Simulation summary

According to r2SCAN, orthorhombic BaCu3Rh2 (#63) has a Ba 5d PDOS at EF (states/eV/Ba atom) of 0.29, a Rh 4d PDOS at EF (states/eV/Rh atom) of 0.83 and a Cu 3d PDOS at EF (states/eV/Cu atom) of 0.16.

According to r2SCAN+U, monoclinic Ba3Cr2O9Zr (#5) has a Ba 5p orbital occupancy per atom of 5.9, a barycentre of the filled part of the Ba 5p band referenced to the valence band edge Ev of -10.52 eV, a Cr 3d orbital occupancy per atom of 4.0, a barycentre of the filled part of the Cr 3d band referenced to the valence band edge Ev of -3.07 eV, a Zr 4d orbital occupancy per atom of 1.9 and a barycentre of the filled part of the Zr 4d band referenced to the valence band edge Ev of -3.39 eV.

At the r2SCAN+U level, trigonal FeO6PuSr (#163) shows a formation energy from the elements of -2.37 eV/atom.

At the HSE06 level, Sr7EuIr2O12 (R32) shows a calculated band gap in one spin channel of 1.70 eV.

According to r2SCAN, tetragonal Ga3HfNi4 (#123) has a L* value of 74, an a* value of -3, a CIELAB b* (+ yellow, − blue) of 1 and a C* value in CIELAB color space of 3.

At the r2SCAN level, MgFeRh2 (P4/mmm) shows a μ0M of 0.93 T and a Fermi-level spin polarization of 15 %.

According to r2SCAN+rVV10, rhombohedral Ac3K3S8U (#166) has a hull distance of 54 meV per atom, a cohesive energy per atom of 5.09 eV/atom, a ρ_calc of 4.50 g/cm3 and a spin-orbit-corrected formation energy per atom of -2.092 eV/atom.

At the r2SCAN level, tetragonal FeGeLa (#129) shows a cell volume per atom of 21.5 A^3/atom.

According to r2SCAN, monoclinic S4VZr2 (#12) has a shear modulus of elasticity of 54.6 GPa, an E-modulus of 135 GPa, a Poisson ratio (ν) of 0.23, a ρ_calc of 4.50 g/cm3, a bulk modulus B of 83.8 GPa and a universal anisotropic index of 0.43.

At the r2SCAN level, tetragonal CRuSc2Sn (#123) shows an average net Bader charge per Sc atom of 1.57 e, an average net Bader charge per Ru atom of -0.36 e, an average net Bader charge per Sn atom of -1.13 e and an average net Bader charge per C atom of -1.65 e.

At the r2SCAN+U level, VO2 (Pbca) shows a conduction-band effective mass of 1.10 m_e.

At the r2SCAN+U level, rhombohedral Ni2O6SbSc (#146) shows a DOS effective mass md* of the conduction band of 0.40 m_e, an effective density of states for electrons at T = 300 K of 6.2e+18 per cm³, a ΔE to next CB (same spin) of 0.63 eV, an opposite-spin CB edge relative to the overall CB minimum of 0.02 eV, a mh of 6.1 m_e and a density of states effective mass of holes of 15 m_e.

According to r2SCAN, monoclinic AsBi2PSc4 (#10) has a K0 of 79 GPa.

According to r2SCAN+rVV10, monoclinic BiInPSr2 (#11) has an In 5s orbital occupancy per atom of 1.3, an occupied In 5s band centre relative to EF of -5.69 eV, an In 5p orbital occupancy per atom of 2.1, a Bi 6s orbital occupancy per atom of 1.7, an occupied Bi 6s band centre relative to EF of -10.81 eV and a Bi 6p orbital occupancy per atom of 4.1.

According to r2SCAN, orthorhombic potassium aurate (KAuO2) (#63) has a 44 component of the elastic stiffness tensor in Voigt notation of 23.6 GPa, a 55 component of the elastic stiffness tensor in Voigt notation of 7.3 GPa and a 66 component of the elastic stiffness tensor in Voigt notation of 7.1 GPa.

According to HSE06, monoclinic manganese(III) fluoride (MnF3) (#14) has a calculated minimum direct band gap of 2.79 eV.